VSn2 (P6422), (0001) surface, 4.9 Å film by HSE06 → vacuum work function 4.21 eV
Z-phase TaCrN (P4/nmm), (100) surface, 4.5 Å film by r2SCAN (remark: doubtful) → vacuum work function 4.33 eV
ordered In0.8Ga0.2Te (Immm), (010) face, t_film = 12.3 Å by vdW-DF-cx → vacuum work function 4.49 eV
Al1 Ca1 Zn3 (I4mm), (100) face, t_film = 4.2 Å by r2SCAN+D3(BJ) → vacuum work function 3.53 eV
Ba4AuAg2 (C2/m), (010) surface, 12.0 Å film by PBEsol → vacuum work function 2.54 eV
Nb3 Ti3 Zr1 (P2_1/m), (100) face, t_film = 13.3 Å by HSE06 → vacuum work function 3.50 eV
Cu2 Sb2 Se5, neutral Vac_Se defect (next to 2 Cu) in a sheet, 36-site supercell by PBEsol → vacuum work function 5.31 eV
Ag1 Al1 Zr1, (100)-oriented slab, roughly 11 Å in thickness, outermost Ag sites occupied by Cu by PBEsol → vacuum work function 3.91 eV
Hf1 Mn2 Ta1 (P4/mmm), (110) face, t_film = 6.5 Å by LDA → vacuum work function 4.27 eV
Fe1 Pd2 Zn1, (110)-oriented slab, roughly 8 Å in thickness, outermost Zn sites occupied by Ag by r2SCAN → vacuum work function 4.56 eV
As1 Co2 La1 N1 (Cmcm), (100) face, t_film = 5.6 Å by WC (remark: doubtful) → vacuum work function 3.65 eV
La2Au4Ag3, (001) film, about 7 Å thick (on the ordered crystal's own axes), with Cu for the outermost Au by r2SCAN → vacuum work function 3.33 eV